Calculated properties

BiK2Li4Sb (Pmm2, orthorhombic) was studied in r2SCAN+SOC, where its CBM effective mass equals 0.21 m_0.
Within SG4, V2CGe (P63/mmc) is found to have a volume per atom of 11.5 Å³/atom.